First-principles data

2H-MoS2 (P63/mmc) with Br on 1.56% of the S sites (5.8×10²⁰ cm⁻³), bulk layered crystal, periodic array of neutral dopants, at the undoped r2SCAN+rVV10 lattice, site symmetry m; r2SCAN+rVV10 (remark: not checked against measurements; another form is close in energy, and other methods may prefer it); average bond length around Br 2.664 Å; min. NN distance of Br 2.607 Å; longest bond distance from Br to its first coordination shell 2.779 Å; distance of Br from the ideal lattice position 0.33 Å; total spin moment per impurity 0.99 Bohr magnetons; avg. NN bond length of the replaced host atom (undoped) 2.405 Å